{"compound": "CoAg", "space_group": "No. 187", "system": "(11-20) surface, film 5.3 angstroms in thickness", "method": "LDA", "E_surf [J/m²]": 1.51}
{"compound": "Ge3C", "space_group": "No. 187", "system": "(11-20) surface, film 3.6 angstroms in thickness", "method": "PBE", "calculated E_gap [eV]": 0.00}
{"compound": "Ba2LaTaO6", "space_group": "No. 148", "system": "neutral vacant oxygen site, relative to the pure elements, supercell of 30 atoms", "method": "r2SCAN", "defect formation enthalpy ΔHf [eV]": 6.77}
{"compound": "Zr2BC", "space_group": "No. 166", "system": "niobium atom occupying a zirconium lattice site, on 1 of 14 sublattice sites", "method": "PBE", "a [Å]": 3.352, "lattice constant c [Å]": 16.77, "mean dopant–neighbour distance over the 6 closest atoms [Å]": 2.331, "relative change in volume per atom [%]": -1.359}
{"compound": "tsumgallite (HGaO2)", "system": "lead atom occupying a gallium lattice site, 12.5% Pb-doped", "method": "optB86b-vdW", "calculated largest energy gap near the Fermi level [eV]": 1.712, "calculated energy gap between occupied and unoccupied states [eV]": 0.000, "experiment": "HGaO2 (α, Pnma): optical gap = 5.27 eV (direct allowed transition, sol-gel dip-coated film on quartz, UV-VIS absorption)"}
{"compound": "GaAlWO6", "space_group": "P-421m", "method": "PBE", "a [Å]": 4.588, "lattice constant c [Å]": 8.854, "density [g/cm3]": 6.711, "avg. NN distance rNN [Å]": 1.919, "separation of the closest pair of atoms [Å]": 1.887}
{"compound": "Hf2Zr4CN5", "space_group": "No. 12", "method": "SCAN", "remark": "doubtful: it includes the strain energy of another functional's geometry", "formation energy from the elements [eV atom⁻¹]": -1.87}
{"compound": "SrCaCu2Sb2", "space_group": "No. 164", "system": "(11-20) surface, film 6.8 angstroms in thickness", "method": "PBE", "electron affinity [eV]": 3.65}
{"compound": "GeSnO4", "space_group": "Cmmm", "system": "(010) surface, 6.6 Å film", "method": "PBEsol", "electron affinity [eV]": 6.38}
{"compound": "Bi2NbVO8", "space_group": "No. 119", "method": "PBEsol", "density [g/cm3]": 6.403, "avg. NN distance rNN [Å]": 1.881, "a [Å]": 7.372, "lattice constant c [Å]": 6.582, "V–neighbour distance averaged over the 4 closest atoms [Å]": 1.721, "Nb–neighbour distance averaged over the 4 closest atoms [Å]": 1.843}
{"compound": "Fe2InSb", "space_group": "P-6m2", "system": "P substituting for Sb (6-fold site), 11.1% P", "method": "PBEsol", "a [Å]": 5.188, "lattice constant c [Å]": 8.767, "mean dopant–neighbour distance over the 6 closest atoms [Å]": 2.446, "relative change in volume per atom [%]": -1.604}
{"compound": "ZrNi4As2", "space_group": "No. 136", "system": "(001) surface, film 3.7 angstroms in thickness", "method": "PBEsol", "work function φ [eV]": 4.63}